Computed values

tetragonal Mn$_{2}$Pd$_{5}$In (No. 123) | r²SCAN | net magnetic moment μ 0.03 Bohr magnetons per atom
trigonal CsK$_{2}$Sc(PO$_{4}$)$_{2}$ (No. 164) | r2SCAN+rVV10 | net magnetic moment μ 0.00 Bohr magnetons per atom
orthorhombic Cd$_{2}$SiAs$_{4}$ (No. 62) | r²SCAN | net magnetic moment μ 0.00 Bohr magnetons per atom
hexagonal Mg$_{2}$IrSi (No. 194) | r²SCAN | net magnetic moment μ 0.00 Bohr magnetons per atom
hexagonal Sr$_{2}$Pt$_{7}$Ga$_{12}$ (No. 174) | BEEF-vdW | net magnetic moment μ 0.00 Bohr magnetons per atom
rhombohedral Cs$_{4}$VCl$_{6}$ (No. 167) | r2SCAN+rVV10 (remark: the magnetic order is undecided) | net magnetic moment μ 0.00 Bohr magnetons per atom
wurtzite-stannite Cu$_{2}$HgSiS$_{4}$ | HSE06+D3 | net magnetic moment μ 0.00 Bohr magnetons per atom
rhombohedral Nb$_{2}$CS$_{2}$ (No. 166) | r2SCAN+rVV10 | net magnetic moment μ 0.00 Bohr magnetons per atom
monoclinic MnVOF$_{5}$·4H$_{2}$O (No. 4) | r2SCAN+U+rVV10 (remark: the magnetic order is undecided) | net magnetic moment μ 0.00 Bohr magnetons per atom
monoclinic Sn$_{3}$SiO$_{5}$ (No. 4) | r²SCAN | net magnetic moment μ 0.00 Bohr magnetons per atom
RuTi8Ga7F48 (P-1) | r2SCAN+U (remark: the magnetic order is undecided) | net magnetic moment μ 0.11 Bohr magnetons per atom
triclinic Cu$_{2}$TeCl$_{2}$ (No. 2) | r2SCAN+rVV10 | net magnetic moment μ 0.00 Bohr magnetons per atom
monoclinic Cu$_{4}$Al$_{7}$GeO$_{16}$ (No. 10) | r2SCAN+U (remark: the magnetic order is undecided) | net magnetic moment μ 0.00 Bohr magnetons per atom
orthorhombic AlSnO(BO$_{3}$) (No. 62) | HSE | net magnetic moment μ 0.00 Bohr magnetons per atom
monoclinic VP$_{4}$ (vanadium tetraphosphide) (No. 15) | HSEsol | net magnetic moment μ 0.00 Bohr magnetons per atom
tetragonal Pr$_{24}$Mg$_{7}$Al (No. 123) | r²SCAN (remark: 4f moments left out) | net magnetic moment μ 0.00 Bohr magnetons per atom
triclinic LiAg$_{7}$Al$_{8}$O$_{16}$ (No. 1) | r2SCANh | net magnetic moment μ 0.00 Bohr magnetons per atom
orthorhombic TbRhSb (No. 62) | r²SCAN (remark: 4f moments left out) | net magnetic moment μ 0.00 Bohr magnetons per atom
In4SnSe4 (Pa-3) | r²SCAN | net magnetic moment μ 0.00 Bohr magnetons per atom
orthorhombic ordered W$_{0.9375}$Mo$_{0.0625}$Rh$_{3}$ (No. 42) | r²SCAN | net magnetic moment μ 0.00 Bohr magnetons per atom
tetragonal Cu$_{3}$GaSe$_{4}$ (No. 121) | r²SCAN | net magnetic moment μ 0.00 Bohr magnetons per atom
monoclinic Sm$_{2}$C$_{2}$Te (No. 12) | HSE (remark: 4f moments left out) | net magnetic moment μ 0.00 Bohr magnetons per atom
CrOBr (Pmmn) | r2SCAN+U+rVV10 (remark: the magnetic order is undecided) | net magnetic moment μ 1.00 Bohr magnetons per atom
orthorhombic ZnP$_{2}$ (zinc diphosphide) (No. 44) | r²SCAN | net magnetic moment μ 0.00 Bohr magnetons per atom